{"compound": "tetragonal intermetallic Ir2FeNi", "space_group": "#119", "method": "HSE06", "lowest zone-center optical phonon frequency (negative if imaginary) [cm⁻¹]": 111.5}